DFT results

| crystal | symmetry | system | method | remark | result |
|---|---|---|---|---|---|
| Cs2TiSe3 | Cmcm | biaxially strained by +2% in the (010) plane, cell otherwise fixed | PBEsol | - | E(ε) − E(0) 4.221 meV per atom; mean in-plane stress σ∥ (positive = tensile) 0.957 GPa |
| TiNbCN | P4/mmm | - | LDA | - | density of states within about 0.2 eV of the Fermi energy 0.367 states/eV per atom; average Fermi velocity 7.376 10⁵ m/s |
| Ba2MgAl7 | P-4m2 | - | LDA | - | calculated bandgap energy 0.00 eV |
| Ga3BP4 | R3m | +2% [0001] uniaxial strain | rVV10 | - | cell volume per atom 19.0 Å3/atom |
| fluorite-type PtAl2 | - | -1.2% [111] uniaxial strain | SevenNet-l3i5 (machine-learned potential) | - | E(ε) − E(0) 0.427 meV per atom; uniaxial stress (tension positive) -0.673 GPa |
| Ag2AlAsS4 | P1 | under biaxial strain of +1.6% in the (001) plane | PBEsol | without LO-TO splitting | highest optical phonon frequency at Γ 461 cm-1 |
| Mg2ZrIn | P4/mmm | - | HSE06 | - | B0 71 GPa |
| NaTe | R3m | - | PBEsol | - | lowest zone-center optical phonon frequency (negative if imaginary) 45.73 cm-1 |